Computed values

## bulk solid TiBr4, molecular crystal, space group Pa-3, 8 formula units per primitive cell
rev-vdW-DF2 results
remark: this method missed its lab check on differences between like compounds
ΔZPE of sublimation: -1.3 kJ/mol

## w-GaN:Fe with Fe at 25% of cation sites, fully relaxed, single Ga36Fe12N48 SQS
r2SCAN+rVV10 results
remark: not checked against measurements; the gap is narrow, which makes responses unsure; an electronic state is unsure
kt^2: 1.6 %

## amorphous indium gallium zinc oxide with an atomic ratio of In:Ga:Zn = 2:1:3, O atom (bonded to 1 In, 1 Ga and 2 Zn; to 1 Ga and 2 Zn without the defect; 3.71 Å from the defect) at an O vacancy (charge +2; the missing O was bonded to 1 In, 1 Ga and 2 Zn; nearest metals Zn at 1.8 Å, In at 2.1 Å, Zn at 2.5 Å, Ga at 2.7 Å and Zn at 3.1 Å)
DFT (r2SCAN) results
remark: not checked against measurements; a learned potential made the glass; includes a lasting rearrangement of the glass; without the cell's charged background, about 0.2 eV higher per unit of positive charge; with the core hole its sign may differ
O 1s XPS binding energy shift (initial-state approximation) referenced to the mean of all O sites in the defect-free film: 0.51 eV
O 1s binding energy shift in the initial-state approximation, relative to the same atom without the defect: 0.14 eV

## wurtzite AlN, substitutional silicon impurity at the aluminum site (Si_{Al}), charge 0, spin 1/2, about Cs symmetry, nucleus: Al with 4 N at 1.87 to 1.90 Å, 3.13 Å from the atom with the most spin, mean of 2 alike
PBEsol on HSE06 geometries results
remark: this charge is never the stable one; the isotropic part lacks core polarization
²⁷Al isotropic hyperfine coupling constant: 32.4 MHz
²⁷Al anisotropic hyperfine constant b (A∥ = a + 2b): 1.18 MHz